Calculated properties

Task: estimate the MACE-MPA-0 (machine-learned potential) result for Sn substituting for Ca in CaGe2O5 [Pbam] (1 in 4).
Answer: substitutional energy 5.01 eV

Task: estimate the PET-OMat-S (machine-learned potential) result for In-site Al in Ga2In2P3As [Amm2, orthorhombic] (1 out of 8).
Answer: substitutional energy -0.75 eV

Task: estimate the PET-OMAD-S (machine-learned potential) result for Ga-site Si (site 3 of 7) in Ga7P4As2Sb [R3m, rhombohedral] (1 out of 21).
Answer: substitutional energy 0.85 eV

Task: estimate the hybrid DFT (HSE06) result for Ga substituting for Zn (next to 6 Cu and 8 Zn) in Cu4Zn3 [I4/mmm] (1 in 15) (remark: doubtful: it includes the strain energy of another functional's geometry).
Answer: substitutional energy 0.00 eV

Task: estimate the hybrid DFT (HSE06) result for Br-site Cl in EuBrI [Pnma, orthorhombic] (1 out of 8) (remark: doubtful: it includes the strain energy of another functional's geometry).
Answer: substitutional energy -0.42 eV

Task: estimate the DFT (PBEsol) result for Rb-site Sr in Cu2RbI3 [Pnma, orthorhombic] (1 out of 8).
Answer: substitutional energy 1.04 eV

Q: What does DFT (PBEsol) give for Ga-site Zn in GaIr3Y2 [P6_3/mmc, hexagonal] (1 out of 6)?
A: The substitutional energy is 0.79 eV.

Q: What does PET-MAD-S 1.6 (machine-learned potential) give for Pb-site In (site 1 of 4) in Pb7Se5Te2 [C2/m, monoclinic] (1 out of 21)?
A: The substitutional energy is 0.32 eV.

Q: What does DFT (PBEsol) give for Cu-site Cd (4-fold site) in ZnCu5O8 [I-4m2, tetragonal] (1 out of 10)?
A: The substitutional energy is -0.66 eV.

Q: What does DFT (PBEsol) give for vanadium-site Ti (site 2 of 2) in V2Zr [P6_3/mmc, hexagonal] (1 out of 24)?
A: The substitutional energy is 0.29 eV.

Task: estimate the DFT (r2SCAN) result for S substituting for Se in stannite Cu2CdSnSe4 [I-42m] (1 in 16).
Answer: substitutional energy -0.13 eV

Q: What does DFT (PBEsol) give for Ga-site Au (5-fold site) in SnGa3Cu4La2 [C222, orthorhombic] (1 out of 9)?
A: The substitutional energy is 0.25 eV.

Task: estimate the DFT (r2SCAN) result for Ag-site Na in AgNO3 [P2_12_12, orthorhombic] (1 out of 8).
Answer: substitutional energy -3.47 eV

Task: estimate the hybrid DFT (HSE06) result for Na substituting for Sr (8-fold site) in Sr3PdP4 [Immm] (1 in 12) (remark: doubtful: it includes the strain energy of another functional's geometry).
Answer: substitutional energy 2.05 eV

Q: What does DFT (r2SCAN) give for Pb-site Ag (site 4 of 4) in SnPb4S3Se2 [Imm2, orthorhombic] (1 out of 12)?
A: The substitutional energy is 1.36 eV.

Task: estimate the AM05 result for Ga-site Ge (site 2 of 3) in AlGa4Au3Ca2 [C222, orthorhombic] (1 out of 12) (remark: doubtful: it includes the strain energy of another functional's geometry).
Answer: substitutional energy 0.30 eV

Q: What does DFT (PBEsol) give for Y-site Ti in Ga2Co2Y [Cmme, orthorhombic] (1 out of 6)?
A: The substitutional energy is 1.65 eV.

Q: What does hybrid DFT (HSE06) give for Si-site B (site 1 of 2) in two-layer pseudowollastonite (CaSiO3) (1 out of 6)?
A: The substitutional energy is 3.53 eV.

Task: estimate the hybrid DFT (HSE06) result for S substituting for Te in Zr6CuTe2 [P31m] (1 in 12).
Answer: substitutional energy -0.34 eV

Task: estimate the DFT (r2SCAN) result for Se-site Sb (3-fold site) in CuLaSe2 [P2_1/c, monoclinic] (1 out of 16).
Answer: substitutional energy 2.23 eV

Task: estimate the hybrid DFT (HSE06) result for Se-site Br (site 3 of 4) in RuW2Se4 [P-1, triclinic] (1 out of 16).
Answer: substitutional energy 1.00 eV

Q: What does PBEsol+D3(BJ) give for Te-site Na (4-fold site) in Ga2Te5 [I4/m, tetragonal] (1 out of 20) (remark: doubtful: it includes the strain energy of another functional's geometry)?
A: The substitutional energy is -0.85 eV.

Task: estimate the hybrid DFT (HSE06) result for Au substituting for Mg in MgCdSSe [P4/mmm] (1 in 8).
Answer: substitutional energy 4.16 eV

Task: estimate the hybrid DFT (HSE06) result for As-site Sb in PtBaAs2O8 [P-3, trigonal] (1 out of 6) (remark: doubtful: it includes the strain energy of another functional's geometry).
Answer: substitutional energy 1.12 eV